Crystal & System & Functional & d(Ni–N) to the closest N atom [Å] & Ni–N distance to the 2nd nearest N atom [Å] & d(Ni–B) for the 2 closest B atoms [Å] & Interatomic distance r(Ni–N) to the 3rd closest N atom [Å] & 4th shortest Ni–N interatomic distance [Å] & Interatomic distance r(Ni–B) to the 3rd closest B atom [Å] \\
\hline
c-boron nitride & Ni interstitial, charge-neutral & DFT (r2SCAN) & 1.70 & 1.78 & 1.81 & 1.81 & 1.96 & 1.96 \\